First-principles data

α-cristobalite SiO2(101) with a single-silanol density of 4.9 nm⁻², reaction Sn-O-H* + SiMe3(NMe2) → Sn-O-SiMe3* + HNMe2 (next cycle's ligand exchange; following O-H* + SnCl4 → O-SnCl3* + HCl and then O-SnCl3* + H2O → O-SnCl2(OH)* + HCl and then O-SnCl2(OH)* + H2O → O-SnCl(OH)2* + HCl and then O-SnCl(OH)2* + H2O → O-Sn(OH)3* + HCl; the grafted Sn is bonded to one O and one OH of the surface), computational cell spanning 1.63 nm^2 by RPBE//r²SCAN+rVV10 (remark: not checked against measurements; includes a rearrangement of the surface; other bonds change too; the reference surface relaxed to a lower form; the starting fragment isn't quite the equation's) -> reactant E_ad (negative for exothermic adsorption) 0.40 eV